Simulation summary

P-3m1 Pt2Al3(01-12) with one adsorbed N atom per cell, A = 151 Å² per surface cell by r²SCAN → mean Al-N nearest-neighbour distance for bonds between added atoms and the substrate 1.86 angstrom, mean Pt-N nearest-neighbour distance for bonds between added atoms and the substrate 2.37 angstrom